r²SCAN + T-matrix and Boltzmann transport predicts that Te on C's site in 3C-SiC in F-43m (charge +2, no free-carrier scattering) (remark: this method missed its lab check on dopants that give free carriers; the defect's scattering is probably a little low; may not be converged in the phonon mesh; rough, as it's largely extrapolated to long waves) has a phonon heat conductivity for 1 × 10²¹ defects per cubic centimeter at 300 K of 55.7 W m-1 K-1.